DFT results

compound, space group, case, theory, activation energy for Mg vacancy hopping (machine-learned force field) [eV], ML-potential V_Mg diffusion barrier E_mig for transport in all three directions [eV]
spinel magnesium indate, Fd-3m, "ion: Mg, by: vacancy", the learned potential PET-MAD (on structures that it relaxed and DFT didn't), 0.52, 0.52